α-cristobalite SiO2 (101) with silanol number α_OH = 4.9 nm⁻² (single silanols), O atom (in C2H7HfO3; bonded to C and Hf; accepting an H bond from O; one of 2 alike) of the adsorbed product of the step O-Hf(OMe)3* + H2O → O-Hf(OH)(OMe)2* + MeOH (earlier: Hf(OMe)4 monomer binds at O-H and loses OMe as MeOH), coverage 0.61 × 10¹⁴ cm⁻²
functional: HSE06 ΔSCF on r2SCAN+rVV10 geometries
remark: its lab check passed, but had no case like this; the product may have lower forms
O 1s XPS peak position on a binding-energy scale zeroed at the adsorbate-free surface's vacuum level and calibrated with one measured line: 537.16 eV
ΔE_B(O 1s) relative to the substrate line: -0.79 eV

(-111)-oriented monoclinic HfO2 after surface hydroxylation (2.3 × 10¹⁴ terminal and 2.3 × 10¹⁴ bridging OH groups/cm²), surface O atom (bonded to Hf, and to Hf of the adsorbate; 0.1 Å above the adsorbate-free surface's top heavy atom) beside the adsorbed product of the step O-H* + O-Hf(MeCp)2(OMe)* → (O)2Hf(MeCp)2* + MeOH (earlier: Hf(MeCp)2Me(OMe) binds at O-H and loses Me as CH4), coverage 0.76 × 10¹⁴ cm⁻²
functional: PBEsol ΔSCF on r2SCAN+rVV10 geometries
remark: its lab check passed, but had no case like this; the product may have lower forms
O 1s XPS peak position on a binding-energy scale zeroed at the adsorbate-free surface's vacuum level and calibrated with one measured line: 534.70 eV
ΔE_B(O 1s) relative to the substrate line: -0.65 eV

TiN(111) slab capped by a complete O plane in place of the next N plane, with one O–H bond per three capping O atoms, O atom (in CH3O3S, which has no bond to the surface; bonded to S; accepting an H bond from O; one of 3 alike) of reacted MeSO3H (split into CH3O3S (with no bond to the surface) and H (on O)), coverage 1.08 × 10¹⁴ cm⁻²
functional: RPBE ΔSCF on r2SCAN+rVV10 geometries
remark: its lab check passed, but had no case like this; an idealized termination; other products may be lower; the hole is probably overscreened in this small cell
O 1s core-level binding energy (CLBE, Fermi-level reference, aligned to one measured peak): 531.99 eV

bare Si(100), with buckled dimers (p(2×2)), O atom (in C3H9OSi; bonded to Si, and to Si of the surface) of reacted SiMe3(OMe) (split into C3H9OSi (on Si) and CH3 (on Si)), coverage 0.85 per nm²
functional: HSE06 ΔSCF on r2SCAN+rVV10 geometries
remark: its lab check passed, but had no case like this; other products may be lower
O 1s XPS peak position on a binding-energy scale zeroed at the adsorbate-free surface's vacuum level and calibrated with one measured line: 536.28 eV

pristine CoSi2(111) terminated by a complete Si–Co–Si triple layer, O atom (bonded to C, and to Si of the surface) of intact adsorbed Mo(CO)6, coverage 0.91 × 10¹⁴ cm⁻²
functional: RPBE ΔSCF on r2SCAN+rVV10 geometries
remark: its lab check passed, but had no case like this; at best metastable, as a reacted form is lower
O 1s core-level binding energy (CLBE, Fermi-level reference, aligned to one measured peak): 531.97 eV

ZrO2(001) (monoclinic, hydroxylated, bridging OH at 7.5 nm⁻²), surface O atom (bonded to 2 Zr, and to Mo of the adsorbate; 0.2 Å below the adsorbate-free surface's top heavy atom) beside the adsorbed product of the step O-H* + MoO2Cl2 → O-MoO2Cl* + HCl, coverage 0.93 × 10¹⁴ cm⁻²
functional: HSE06 ΔSCF on r2SCAN+rVV10 geometries
remark: its lab check passed, but had no case like this; the product may have lower forms
O 1s XPS peak position on a binding-energy scale zeroed at the adsorbate-free surface's vacuum level and calibrated with one measured line: 535.74 eV
ΔE_B(O 1s) relative to the substrate line: 0.69 eV

a-InGaZnO4 (6.9 OH/nm²), O atom (in C5HF6O2; bonded to C, and to Ga of the surface; one of 2 alike) of reacted hexafluoroacetylacetone (enol) (split into C5HF6O2 (on Ga) and H (on O)), coverage 0.86 × 10¹⁴ cm⁻²
functional: r2SCAN ΔSCF on r2SCAN+rVV10 geometries
remark: its lab check passed, but had no case like this; one small patch, and a learned potential made the glass; the surface is metastable, as it has a lower form; other products may be lower
O 1s XPS peak position on a binding-energy scale zeroed at the adsorbate-free surface's vacuum level and calibrated with one measured line: 537.20 eV
ΔE_B(O 1s) relative to the substrate line: 2.66 eV
initial-state contribution to the O 1s core-level shift relative to the substrate peak: 1.75 eV
core-hole screening contribution to the O 1s BE shift relative to the substrate signal: 0.91 eV

W(110)/a-HfO2/W(110), O atom (bonded to 2 Hf at 1.98 to 2.00 Å and 1 W at 2.12 Å; 2.2 Å into the amorphous HfO2 from the electrode's outer plane) in a stack
functional: r2SCAN ΔSCF
remark: atoms' shifts narrowly missed their lab check; one small model of the interface; the stack has a lower, rebuilt form; the oxide's binding energies are probably too high
O 1s core-electron binding energy (CEBE) from the Fermi level, with one-line calibration to experiment: 530.94 eV